DFT results

crystal; system; theory; remark; result
freestanding ZrO2 membrane with (-101) faces and 8 cation layers, derived from the monoclinic P21/c polymorph; 35 Å² surface cell, 4 H2O added to each of the top and bottom faces; one-shot HSE06 on r2SCAN+rVV10 orbitals and geometries; the same calculation in r2SCAN+rVV10 missed its lab check; "surface energy per unit area (mean of both faces, relative to the crystal and free H2O at 0 K) -0.38 J/m^2; mean H2O uptake energy per molecule, relative to the adsorbate-free film (negative if downhill) -0.965 eV"
a free-standing (110) film of 6 cation layers cut from tetragonal (P42/nmc) Hf0.5Zr0.5O2; indexed on a 3.6 × 3.6 × 5.2 Å cell, Hf and Zr in alternate planes, with 1 HCl taken up on each face per 26 Å² cell; r2SCAN on r2SCAN+rVV10 geometries; "not checked against measurements; it may have no barrier to the lower form; only metastable"; "surface energy per unit area (mean of both faces, relative to the crystal and free HCl at 0 K) 0.88 J/m^2; formation energy relative to monoclinic P21/c bulk and gas-phase HCl at 0 K 352.8 meV per cation; mean HCl uptake energy per molecule, relative to the adsorbate-free film (negative if downhill) -1.710 eV"
freestanding (100)-oriented rutile TiO2 (P42/mnm) film 6 cation layers thick; double-sided adsorption, 3 NH3 per side per (2×2) cell of 54 Å²; r2SCAN on r2SCAN+rVV10 geometries; not checked against measurements; "surface energy per unit area (mean of both faces, relative to the crystal and free NH3 at 0 K) 0.05 J/m^2; mean NH3 uptake energy per molecule, relative to the adsorbate-free film (negative if downhill) -0.979 eV"
slab model of the orthorhombic Pca21 HfO2 (101) surface (free-standing, 6 cation layers); polarization along c, 1 F⁻ adsorbed on the positive surface and 1 O replaced by F on the negative surface per 36 Å² cell; one-shot HSE06 on r2SCAN+rVV10 orbitals and geometries; not checked against measurements; "surface energy per unit area (mean of both faces, relative to the crystal and free HF and H2O at 0 K) 1.00 J/m^2; energy measured from bulk monoclinic (P21/c) and reservoirs of free HF and H2O at 0 K 449.6 meV per cation; E_rel of the parent crystal (reference: bulk monoclinic P21/c) 71.9 meV per cation; energy change relative to the clean slab per surface charge pair added, with HF uptake and H2O release (negative if favourable) -4.249 eV; ionisation energy change ΔIE from the bare film (bulk band-edge reference, two-face average) 0.80 eV"